Calculated properties

With WC, we obtain for the hafnium vanadium germanide HfVGe (P4/nmm, No. 129) a DOS within ~0.2 eV of EF of 0.421 states/eV per atom. Calculations on MgCu2SiO4 (C2/m, No. 12) with TM yield a calculated minimum direct band gap of 1.604 eV. With HISS, we obtain for the magnesium lead sulfide Mg2PbS3 (P-3m1, No. 164) a calculated minimum direct band gap of 2.971 eV. With PBEsol, we obtain for BeHgMgTe3 (Imm2) a ΔHf of -0.4 eV/atom. With HSE06+D3, we obtain for GaInSeTe (P3m1, No. 156) a V/N of 31 Å3/atom. With PBEsol, we obtain for Sc2Ba2P2N (I4/mmm, No. 139) a bulk modulus of 26 GPa. With HSE06+BSE, we obtain for Mg2SSe (I-42d) a BSE refractive index at 589 nm of 2.330. With MACE-MPA-0 (machine-learned potential), we obtain for MgAg2SiS3Se (Cm, No. 8) a ΔHf of -0.6 eV/atom.